{"formula": "dissociative electron attachment to gas-phase In(OH) giving In⁻ + OH", "xc": "CCSD(T)//ωB97X-D3(BJ)", "remark": "not checked against measurements; an atom's spin-orbit lowering may be too small", "0 K thermochemical threshold energy [eV]": 3.74}
{"formula": "aqueous-phase Si-H cleavage reaction between HF and the Si(GeH₃)₃-H cluster representing SiGe", "case": "extra explicit waters: 3, etchant: 1 M, mechanism: associative", "xc": "r2SCAN-D4/SMD//B3LYP-D4", "remark": "this method missed its lab check; the change with temperature is unreliable", "log10(k_Eyring/s⁻¹) per bond at 80 °C with 1 mol/L etchant": -0.6}